Calculated properties

Calculations on H interstitial close to the Si(111)/SiO2 interface (d = 0.1 Å from interface 2 into a-SiO2, bonding: 2 Si (q = +1), 1 Si (q = -1)) with HISS (remark: one site in one model; a metastable level in HSE06; the same calculation in HSE06 missed its lab check) yield a thermodynamic charge-state transition energy (+1/0) from the top of the silicon valence band of 1.13 eV and a thermodynamic charge-state transition energy (0/-1) from the top of the silicon valence band of 1.18 eV.
With HISS, we obtain for interstitial hydrogen near the interfaces of a HfO2/SiO2 bilayer dielectric on Si(110) (1.7 Å into the amorphous SiO2 from interface 4, the lower (110) face of Si against SiO2, bonded to 1 O at charge +1, bonded to 2 Hf at charge -1) (remark: one site in one model; its depth differs with its charge; the same calculation in HSE06 missed its lab check) a thermodynamic charge-state transition energy (+1/-1) from the top of the silicon valence band of 1.12 eV.
Calculations on a regular Si-Si bond with added 2 H near the interface of Si4O5N2 on Si(001) (1.0 Å into the Si from interface 1) with r2SCAN (remark: one site in one model; one charge is only metastable; the same calculation in HSE06 missed its lab check) yield a thermodynamic charge-state transition energy (+2/0) from the top of the silicon valence band of -0.25 eV.
With r2SCAN, we obtain for Si DB with Si_2O backbonding near the HfO2/Si(001) interface (0.6 Å deep in Si, interface 2, bottom Si(001)/HfO2 interface) (remark: one site in one model; the same calculation in HSE06 failed its lab check) a thermodynamic charge-state transition energy (+1/0) from the top of the silicon valence band of 0.01 eV and a thermodynamic charge-state transition energy (0/-1) from the top of the silicon valence band of 0.75 eV.